GGA-PBEsol predicts that K2CoH7 [Imm2, no. 44] has a volumetric mass density of 1.85 g/cm3.

r2SCAN+rVV10 gives Tl2PbSnS4 [Cc, no. 9] a volumetric mass density of 6.64 g/cm3, an E_hull (compound itself excluded from the hull) of 22 meV atom⁻¹ and a cohesion energy of 3.48 eV atom⁻¹.

r²SCAN predicts that K2PdBr2Cl2 [C2] has a volumetric mass density of 3.17 g/cm3, an E_hull (compound itself excluded from the hull) of 38 meV atom⁻¹ and a cohesion energy of 3.03 eV atom⁻¹.

r²SCAN predicts that TcGaSi [P4/nmm, no. 129] has a volumetric mass density of 8.03 g/cm3 and a cohesion energy of 5.09 eV atom⁻¹.

GGA-PBE gives Hf3N4 [P-43m] a volumetric mass density of 8.37 g/cm3, an E_hull (compound itself excluded from the hull) of 342 meV atom⁻¹ and a cohesion energy of 7.01 eV atom⁻¹. As measured, Hf3N4 (cubic (c-Hf3N4), I-43d) has a density of 13.06 g/cm³.

r²SCAN predicts that Ta2WGeC [Cmcm, no. 63] has a volumetric mass density of 14.63 g/cm3, an E_hull (compound itself excluded from the hull) of 101 meV atom⁻¹, a cohesion energy of 7.40 eV atom⁻¹ and a N(E_F) of 0.51 per eV per atom.

r²SCAN gives Li2Bi2Ta2O9 [Pbam] a volumetric mass density of 7.54 g/cm3, an E_hull (compound itself excluded from the hull) of 168 meV atom⁻¹ and a cohesion energy of 5.52 eV atom⁻¹.

r²SCAN predicts that Mg2Zr2Nb [I4/mmm, no. 139] has a volumetric mass density of 4.89 g/cm3, an E_hull (compound itself excluded from the hull) of 53 meV atom⁻¹, a cohesion energy of 4.20 eV atom⁻¹ and a N(E_F) of 0.70 per eV per atom.